When Mg4Te3Se [P63mc] is calculated with PBE0 (remark: doubtful: it includes the strain energy of another functional's geometry), the E$_{mix}$ (ref. MgTe and MgSe, both P63mc) is 9.184 meV atom⁻¹.
When hexagonal ordered MgTe$_{0.25}$Se$_{0.75}$ [P6$_{3}$mc] is calculated with PBE0 (remark: doubtful: it includes the strain energy of another functional's geometry), the E$_{mix}$ (ref. MgTe and MgSe, both P63mc) is 10.65 meV atom⁻¹.